DFT results

## monoclinic PdTa2S4Te2 (Cm)
PBE+D3(BJ) results
density: 7.512 g/cm³
mean distance to the nearest neighbour: 2.488 Å
lattice constant a: 12.43 Å
lattice constant b: 3.262 Å
lattice constant c: 10.56 Å
β of the conventional cell: 118.4 °

## tetragonal Ta2N(110) surface (I4_1/amd), 6.2 Å film
GGA-PBEsol results
density of states within about 0.2 eV of the Fermi level: 0.831 states/eV per atom